monoclinic ZrO2 (P2_1/c), Nb incorporated on the Zr sublattice adjacent to an O vacancy defect, charge -1, spin 1, on the O site with 4 Zr at a mean 2.21 Å, about C1 symmetry, nucleus: Zr with 6 O at 2.01 to 2.32 Å, 3.3 Å from the atom with the most spin; r2SCAN on HSE06 geometries (remark: hardly checked against measurements for such a metal; the isotropic part is numerically unsure by about 3 MHz; the isotropic part lacks core polarization; in a test radical the isotropic part was over 25% off the all-electron value); isotropic component of the ⁹¹Zr hyperfine tensor: 7.53 MHz
ordered Hf0.5Zr0.5O2 (Pc), Al incorporated on the Hf sublattice adjacent to a H interstitial defect, polar orthorhombic phase, Hf and Zr in alternate (001) planes, charge -1, spin 1/2, about C1 symmetry, nucleus: Zr with 7 O at 2.06 to 2.48 Å, with the most spin; HSE06 (remark: hardly checked against measurements for such a metal; this charge is never the stable one; much of the isotropic part may be the PAW potential's error; the isotropic part is numerically unsure by about 3 MHz; the orbital term is left out, and may be large; the isotropic part lacks core polarization); isotropic component of the ⁹¹Zr hyperfine tensor: 74.0 MHz